| compound | space group | system | method | average Cd 3d5/2 core-electron binding energy (CEBE) in the core-hole approach [eV] | range of Cd 3d5/2 core-level binding energies across sites [eV] |
|---|---|---|---|---|---|
| Cd5Te4Cl2 | C2/c, #15 | element: Cd | r2SCAN, with a core hole | 404.60 | 0.24 |